First-principles data

We ran r²SCAN on Sr2RhPtAl4 (space group Amm2, No. 38) and found that its G is 37.7 GPa, its E is 94.1 GPa, its Poisson's ratio (μ) is 0.25, its density ρ is 5.42 g/cm3, its bulk modulus B is 58.9 GPa and its universal elastic anisotropy index is 0.83.
We ran r²SCAN+U on BiMnGaO5 (space group Pbam, No. 55) and found that its G is 80.8 GPa, its E is 210 GPa, its Poisson's ratio (μ) is 0.30, its density ρ is 7.45 g/cm3, its bulk modulus B is 171 GPa and its universal elastic anisotropy index is 0.23.
When Zr2CuP (space group Amm2, No. 38) is calculated with r²SCAN, the G is 90.3 GPa, the E is 226 GPa, the Poisson's ratio (μ) is 0.25, the density ρ is 6.73 g/cm3, the bulk modulus B is 152 GPa and the universal elastic anisotropy index is 0.40.
When syngenite K2Ca(SO4)2·H2O is calculated with r²SCAN, the G is 18.7 GPa, the E is 48.5 GPa, the Poisson's ratio (μ) is 0.29, the density ρ is 2.60 g/cm3, the bulk modulus B is 38.0 GPa and the universal elastic anisotropy index is 0.69. In experiments on it, the density is 2.5707 g/cm³ (syngenite, 298 K, X-ray diffraction).
When Cu6MnTaSe8 (space group F-43m, No. 216) is calculated with r²SCAN, the G is 21.9 GPa, the E is 54.7 GPa, the Poisson's ratio (μ) is 0.25, the density ρ is 5.78 g/cm3, the bulk modulus B is 36.5 GPa and the universal elastic anisotropy index is 0.10.
When Zn(NO3)2 (space group R-3, No. 148) is calculated with r²SCAN, the G is 18.1 GPa, the E is 47.9 GPa, the Poisson's ratio (μ) is 0.32, the density ρ is 3.10 g/cm3, the bulk modulus B is 44.5 GPa and the universal elastic anisotropy index is 0.79.
We ran r²SCAN on SrAgAu2Zn (space group I-4m2) and found that its G is 11.5 GPa, its E is 32.8 GPa, its Poisson's ratio (μ) is 0.42, its density ρ is 9.82 g/cm3, its bulk modulus B is 67.4 GPa and its universal elastic anisotropy index is 0.37.
We ran r²SCAN+rVV10 on GeSiSe3 (space group P-31m, No. 162) and found that its G is 16.4 GPa, its E is 42.4 GPa, its Poisson's ratio (μ) is 0.30, its density ρ is 4.80 g/cm3, its bulk modulus B is 30.3 GPa and its universal elastic anisotropy index is 5.0.
When Sn2VF6 (space group C2/m, No. 12) is calculated with r²SCAN+U+rVV10, the G is 16.7 GPa, the E is 42.9 GPa, the Poisson's ratio (μ) is 0.29, the density ρ is 5.08 g/cm3, the bulk modulus B is 25.4 GPa and the universal elastic anisotropy index is 4.0.
We ran r²SCAN+rVV10 on Y2GeCl2 (space group P-3m1, No. 164) and found that its G is 20.6 GPa, its E is 51.0 GPa, its Poisson's ratio (μ) is 0.24, its density ρ is 4.07 g/cm3, its bulk modulus B is 27.5 GPa and its universal elastic anisotropy index is 1.6.
We ran r²SCAN on Ca4EuO(BO3)3 (space group Cm, No. 8) and found that its G is 42.6 GPa, its E is 112 GPa, its Poisson's ratio (μ) is 0.32, its density ρ is 3.71 g/cm3, its bulk modulus B is 105 GPa and its universal elastic anisotropy index is 0.24.
When La5Y3Sb8 (space group R-3m, No. 166) is calculated with r²SCAN+rVV10, the G is 35.3 GPa, the E is 88.5 GPa, the Poisson's ratio (μ) is 0.25, the density ρ is 6.12 g/cm3, the bulk modulus B is 59.8 GPa and the universal elastic anisotropy index is 1.4.